formula; system; functional; intra-adsorbate Al–N bond length [Å]; longest intra-adsorbate C-N bond length [Å]
Al(dmap)(CH3) adsorbed on Ni(111); dmap: 1-dimethylamino-2-propoxide; rev-vdW-DF2; 2.14; 1.49